With DD-PBE0 on HSE06 geometries, we obtain for a nickel substitutional on magnesium in B1 magnesia (charge 0, spin 1, about Oh symmetry, nucleus: Ni with 6 O at 2.11 Å, part of the defect and with the most spin) (remark: transition-metal guests' couplings missed their lab check; the orbital term is left out, and may be large) a ⁶¹Ni anisotropic hyperfine coupling (A∥ − A_iso)/2 of 0.00 MHz.